amorphous In-Ga-Zn oxide (In:Ga:Zn = 4:1:1), O atom (bonded to 2 In, 1 Ga and 1 Zn; 3.23 Å from the defect) at an O vacancy (charge 0; the missing O was bonded to 2 In and 1 Ga; nearest metals In at 1.3 Å, In at 1.9 Å, Ga at 2.6 Å, Zn at 3.1 Å and In at 3.9 Å) by HSE06 on r2SCAN geometries (remark: such values missed their lab check; a learned potential made the glass) => oxygen-17 quadrupolar coupling C_Q 2.76 MHz
In-Ga-O in the amorphous phase (In:Ga at. ratio 1:5), O atom (bonded to 3 Ga at 1.89 to 2.03 Å), defect-free, melt-quenched sample 4 by LAK on r2SCAN geometries (remark: such values missed their lab check; a learned potential made the glass) => oxygen-17 quadrupolar coupling C_Q 5.51 MHz
In-Zn-O in the amorphous phase (In:Zn at. ratio 2:1), O atom (bonded to 4 In; 3.20 Å from the defect) at an O vacancy holding one H (charge +1; as H on metal; the missing O was bonded to 2 In and 1 Zn; nearest metals Zn at 1.8 Å, In at 2.1 Å, In at 2.6 Å, In at 3.7 Å and Zn at 3.8 Å) by HSE06 on r2SCAN geometries (remark: such values missed their lab check; a learned potential made the glass; includes a lasting rearrangement of the glass) => oxygen-17 quadrupolar coupling C_Q 1.91 MHz
amorphous In-Ga-Zn oxide (In:Ga:Zn = 2:1:2), O atom (bonded to 2 In and 1 Zn at 1.90 to 2.04 Å), defect-free, quenched sample 6 by r2SCAN with semicore states (remark: such values missed their lab check; a learned potential made the glass) => oxygen-17 quadrupolar coupling C_Q 4.26 MHz